At the rev-vdW-DF2 level, the dissociation of adsorbed Al(N(CH3)2)2Br into adsorbed Al(N(CH3)2)2 and Br on Al-terminated Al3Ti(110) shows an Al-Br separation at the saddle point for the dissociating bond of 3.15 Å, a ν_imag of the transition state (magnitude, slab frozen) of 41 1/cm, a net Bader charge on the adsorbate in the activated complex of -1.40 e and a zero-point energy correction to the forward activation energy of -0.03 eV.